DFT results

| Crystal | Space group | Case | Functional | Remark | Result |
|---|---|---|---|---|---|
| LaNi2Sn | R-3m | - | PBEsol | - | mean atomic volume 19.5 Å3/atom |
| IrRh₂Al₃ | P4/mmm | - | r2SCAN | without LO-TO splitting | highest optical phonon frequency at Γ 418 cm-1 |
| AgCuAl4 | R-3m | - | HSE12 | - | electronic DOS in a window of about ±0.2 eV centered on the Fermi energy 0.234 states/eV per atom |
| Sn₂Si | C2/m | - | GFN1-xTB (tight binding) | - | max. Γ phonon freq. (computed cell) 432.1 cm-1 |
| AuAlI₄ | I4̄ | - | LDA+U | - | conduction-band effective mass 0.30 m_e |
| LiIO3 | P63 | at 2.5 GPa | r2SCAN | - | volume change -5.667 % |
| CaZnOS | P6₃mc | - | r²SCAN+D3(BJ) | - | mean atomic volume 17.0 Å3/atom |
| PtAgCu₃ | R3m | - | MACE-MPA-0 (machine-learned potential) | - | G_VRH 50.48 GPa; isotropic Young's modulus in the Voigt–Reuss–Hill (VRH) scheme 135.7 GPa; elastic stiffness coefficient c11 248.0 GPa; elastic stiffness coefficient c12 118.3 GPa; elastic stiffness coefficient c13 89.69 GPa; elastic stiffness coefficient c33 217.6 GPa |
| Pb₃CdSn₂Te₆ | Amm2 | - | MS-PBEl | - | calculated band gap 0.00 eV |
| MgHgSe2 | P-4m2 | +2.4% biaxial strain in the (001) plane | WC | - | energy difference ΔE with respect to the unstrained lattice 3.596 meV atom⁻¹; average in-plane normal stress (+ tensile, − compressive) 0.879 GPa |
| Nb₅Cr | Cmmm | -3.6% (010) biaxial strain, out-of-plane dimension fixed | PBEsol | without LO-TO splitting | highest optical phonon frequency at Γ 278 cm-1 |
| Ta3NbAs4 | C2 | - | HSE06 | doubtful: it includes the strain energy of another functional's geometry | alloy formation enthalpy from the I41md parent compounds NbAs and TaAs -1.780 meV atom⁻¹ |
| tetragonal PbTiO₃ | P4mm | +2% (110) biaxial strain, out-of-plane dimension fixed | r2SCAN | - | energy difference ΔE with respect to the unstrained lattice 6.796 meV atom⁻¹; average in-plane normal stress (+ tensile, − compressive) 3.900 GPa |
| BaAs₂Bi | C2/m | - | LMBJ | - | conduction-band effective mass 0.33 m_e |
| Ti₂Ta₃ | C2/m | - | HSE06 | - | lowest optical-branch frequency at the BZ center (negative for an imaginary mode) -92.82 cm-1 |
| VRh | Pm3̄m | constrained to the VCo lattice | LDA | - | electronic DOS in a window of about ±0.2 eV centered on the Fermi energy 1.878 states/eV per atom; mean Fermi velocity ⟨vF⟩ 3.109 10⁵ m/s; spin polarization near the Fermi level 7.89 %; maximum local spin moment 0.594 μ_B |
| AuAgS₄ | P2/c | - | PET-OMAD-S (machine-learned potential) | - | bulk modulus K 42 GPa |
| In4AlP5 | Imm2 | - | mBEEF | doubtful: the cell isn't fully relaxed | formation energy per atom -0.39 eV per atom |
| Cd₄LaY | F4̄3m | - | r2SCAN | - | electron-phonon resistivity at 300 K 50.8 μΩ·cm |
| InNiSe₂ | P6̄m2 | - | SOGGA | doubtful | electronic DOS in a window of about ±0.4 eV centered on the Fermi energy 0.724 states/eV per atom |
| ScTaO₄ | C2/m | - | r2SCAN | - | ρ 5.871 g/cm^3; mean nearest-neighbour distance 1.934 Å; unit-cell parameter a 12.88 Å; unit-cell edge length b 3.900 Å; unit-cell edge length c 6.832 Å; conventional-cell β 107.2 degrees |
| CrTiHfN₃ | Imm2 | - | r2SCAN | - | unit-cell parameter a 3.062 Å; unit-cell edge length b 4.367 Å; unit-cell edge length c 9.131 Å; ρ 8.714 g/cm^3; mean nearest-neighbour distance 2.116 Å; mean Ti–neighbor distance (6 nearest neighbors) 2.165 Å |
| MgPb₂S₂Se | Immm | - | HSE06 | - | unit-cell parameter a 4.038 Å; unit-cell edge length b 5.843 Å; unit-cell edge length c 12.42 Å; ρ 6.596 g/cm^3; mean nearest-neighbour distance 2.807 Å |
| SO3 | P21/c | +2% biaxial strain in the (010) plane | HSE06+D3(BJ) | - | lowest optical-branch frequency at the BZ center (negative for an imaginary mode) 36.53 cm-1 |
| CaTiGa | P4/nmm | constrained to the CaScGa lattice | PBEsol | - | electron-phonon resistivity at 300 K 49.6 μΩ·cm |
| IrNiCu | P3m1 | - | PBEsol+DMFT | - | calculated band gap 0.00 eV |
| SrPbF₄ | R3̄m | constrained to the SrCaF₄ lattice | HSE12 | - | calculated band gap 6.05 eV |
| C₃S₂ | Cmce | pressurized to 0.5 GPa | rVV10 | - | mean atomic volume 19.5 Å3/atom |
| CsTaOI3Br | P1 | - | rVV10 | - | calculated smallest direct gap 1.004 eV |
| Ge₃InGaTe₆ | R3m | constrained to the Ge₃BiGaTe₆ lattice | rVV10 | without LO-TO splitting | highest optical phonon frequency at Γ 177 cm-1 |
| Ca3Cd2Cu2As4 | P-3m1 | -2.25% biaxial strain in the (11-20) plane, other dimensions held | r2SCAN | without LO-TO splitting | highest optical phonon frequency at Γ 256 cm-1 |
| HfTa₂AlC₄ | Pmmm | - | PET-OMAD-S (machine-learned potential) | without LO-TO splitting | highest optical phonon frequency at Γ 734 cm-1 |